DFT results

Crystal & Symmetry & Functional & Result \\
\hline
MgMnTaO$_6$ & P4$_2$nm, no. 102 & r2SCAN+U & calculated band gap including spin-orbit coupling 0.00 eV \\
YPt2Al5 & Immm & r²SCAN & principal EFG component V$_{zz}$ at the Y site 11.2 ×10²¹ V/m²; yttrium electric field gradient (EFG) asymmetry parameter 0.22 \\